Simulation summary

[rev-vdW-DF2] CHCHNH2 adsorbed on Al-terminated NiAl(100): d_min(C–Al), adsorbate C to surface Al = 2.01 Å, d_min(N–Al), adsorbate N to surface Al = 2.00 Å, d_max(C-H) within the adsorbate = 1.11 Å, C-C bond length of the adsorbed species = 1.53 Å, d_C–N of the adsorbed species = 1.53 Å, d_N–H of the adsorbed species = 1.03 Å